First-principles data

Q: What does B1WC give for rhombohedral Al$_{6}$MoO$_{12}$ (space group #148)?
A: The calculated E$_{gap}$ is 3.88 eV.

Q: What does HSE06 give for hcp Ru (+3.38% shear strain between [1-100] and [0001])?
A: The electronic DOS in a window of about ±0.2 eV centered on the Fermi energy is 0.606 states/eV per atom and the mean Fermi velocity ⟨v$_{F}$⟩ is 8.944 10⁵ m/s.

Task: estimate the r2SCAN+rVV10 result for CdPb3Se2Te2 (space group R3m) (on the lattice of MgPb3Se2Te2).
Answer: calculated E$_{gap}$ 0.66 eV

Q: What does r2SCAN give for tetragonal Ru$_{2}$Cu$_{7}$Al$_{3}$ (space group #119) (+3% biaxial strain in the (001) plane)?
A: The volume per atom is 12.6 A^3/atom.

Q: What does r2SCAN give for monoclinic BeMg$_{2}$Zn$_{2}$SeTe$_{4}$ (space group #8)?
A: The orientationally averaged effective hole mass (harmonic average) is 0.394 m_e.

Task: estimate the SCAN result for tetragonal TiGe (space group #123).
Answer: electronic DOS in a window of about ±0.2 eV centered on the Fermi energy 0.507 states/eV per atom and mean Fermi velocity ⟨v$_{F}$⟩ 4.709 10⁵ m/s

Task: estimate the rVV10 result for tetragonal Ni$_{5}$FeCo$_{4}$ (space group #123) (remark: doubtful: it includes the strain energy of another functional's geometry).
Answer: enthalpy of formation 0.13 eV atom⁻¹

Q: What does r2SCAN give for monoclinic Ag$_{2}$CdGeS$_{3}$Te (space group #6)?
A: The CBM effective mass is 0.13 m_e.